First-principles data

Compound, Symmetry, Theory, Remark, Relative energy vs. the wurtzite polymorph [meV atom⁻¹]
zinc-blende GaN, F-43m, DFT-LDA, doubtful: it includes the strain energy of another functional's geometry, 5.48